Simulation summary

HSE gives LaMgInSe3 (Cmcm) a calculated minimum direct band gap of 2.27 eV and a calculated band gap with SOC of 2.18 eV.
HSE predicts that CuMg4Al9Si9O36 (P2) has a calculated minimum direct band gap of 4.35 eV and a calculated band gap with SOC of 4.32 eV.
HSE gives TlMnO3 (C2/c) a calculated minimum direct band gap of 1.38 eV and a calculated band gap with SOC of 1.23 eV.
HSE gives CaBeSi2O6 (C2/c) a calculated minimum direct band gap of 6.88 eV and a calculated band gap with SOC of 6.83 eV.
HSE gives KNa2AgO2 (Pnnm) a calculated minimum direct band gap of 3.25 eV and a calculated band gap with SOC of 3.15 eV.
HSE predicts that TlMnCl3 (Pnma) has a calculated minimum direct band gap of 5.30 eV and a calculated band gap with SOC of 4.91 eV.
HSE gives KVNiAs2 (I-4m2) a calculated minimum direct band gap of 0.87 eV.
HSE gives C14H12N2O3 (Cc) a calculated minimum direct band gap of 2.69 eV and a calculated band gap with SOC of 2.69 eV.
HSE predicts that AgSiBO4 (I-4) has a calculated minimum direct band gap of 4.98 eV and a calculated band gap with SOC of 4.38 eV.
HSE gives NaGa(TeO3)2 (Pbca) a calculated minimum direct band gap of 4.36 eV, a calculated band gap with SOC of 4.32 eV and a calculated min. direct gap (incl. SOC) of 4.32 eV.
HSE gives Li2Ge4O9 (Pca2_1) a calculated minimum direct band gap of 4.89 eV and a calculated band gap with SOC of 4.89 eV.
HSE gives AgGaI3Br (P1) a calculated minimum direct band gap of 3.49 eV, a calculated band gap with SOC of 3.19 eV and a calculated min. direct gap (incl. SOC) of 3.19 eV.
HSE gives Ga6GeTe10 (C2) a calculated minimum direct band gap of 1.53 eV, a calculated band gap with SOC of 1.24 eV and a calculated min. direct gap (incl. SOC) of 1.36 eV.
HSE predicts that CaFeAmO4 (Cmc2_1) has a calculated minimum direct band gap of 2.82 eV.
HSE gives NaBiCoCl6 (P-31c) a calculated minimum direct band gap of 4.10 eV and a calculated band gap with SOC of 3.93 eV.
HSE predicts that SnGe2As3 (C2/m) has a calculated minimum direct band gap of 0.52 eV, a calculated band gap with SOC of 0.51 eV and a calculated min. direct gap (incl. SOC) of 0.51 eV.